Calculated properties

Q: What does PET-OMat-S (machine-learned potential) give for Se substituting for Te in Hf3Te (P1) (1 in 8)?
A: The substitution energy is -0.73 eV.

Task: estimate the DFT-PBEsol result for substitutional Mo on the Hf site in Hf2PdCu (P4/mmm) (1 out of 16).
Answer: substitution energy 1.09 eV

Experimentally, CaV2O6 (C2/m) has a formation enthalpy of -2329.3 kJ/mol (single crystal, 298 K).
Task: estimate the DFT-r2SCAN result for CaV2O6 (C2/m).
Answer: ΔHf -2.84 eV atom⁻¹

Task: estimate the DFT-r2SCAN result for substitutional S on the Se site in Ga2Se2Te (I41md) (1 out of 12).
Answer: theoretical max. energy gap near EF 2.084 eV and theoretical energy gap between occupied and unoccupied states 2.084 eV

Q: What does DFT-HSE06 give for Hf3Zn2In(1 0 1) (P4/mmm) (t_film = 11.7 Å) (remark: doubtful: it includes the strain energy of another functional's geometry)?
A: The γ_surf is 1.80 J m-2.

Task: estimate the DFT-r2SCAN result for the (001) surface of Ca2SiO4 (C2/c) (5.9 Å film).
Answer: theoretical lowest direct band-gap energy E_dir 4.499 eV

Q: What does rSCAN give for RbCrSe2(11-20) (P-3m1) (t_film = 7.6 Å) (remark: doubtful: it includes the strain energy of another functional's geometry)?
A: The γ_surf is 0.45 J m-2.

Q: What does DFT-r2SCAN give for a neutral Al-on-Ga antisite defect (site 4 of 4) in Ga2Al2N3As (Cm) (supercell of 32 atoms)?
A: The near-Fermi-level density of states (DOS, window half-width ≈ 0.4 eV) is 0.040 states/eV per atom.

Q: What does DFT-HSE06 give for substitutional Ba on the Ti site in L10 titanium monoaluminide (1 out of 16)?
A: The near-Fermi-level density of states (DOS, window half-width ≈ 0.4 eV) is 0.601 states/eV per atom.

Task: estimate the DFT-HSE06 result for the (11-20) surface of Cs2PdTeO6 (P-3m1) (6.4 Å film).
Answer: γ_surf 0.23 J m-2

Task: estimate the DFT-HSE06 result for the (11-20) surface of Ba2CaAu (R3m) (6.7 Å film).
Answer: work function φ 2.45 eV

Q: What does DFT-HSE06 give for In substituting for Al in Ca2GaAl (Cmcm) (1 in 8) (remark: doubtful: it includes the strain energy of another functional's geometry)?
A: The substitution energy is -0.23 eV.